Computed values

compound & space group & functional & formation energy per atom [eV/atom] \\
\hline
NaLi3Zn4F12 & Im-3 & r²SCAN & -2.8 \\